Calculated properties

Task: estimate the PBEsol result for Si: silicon with 1 F and 2 Si added, structure b611bf.
Answer: E − E$_{initial}$ -0.43 eV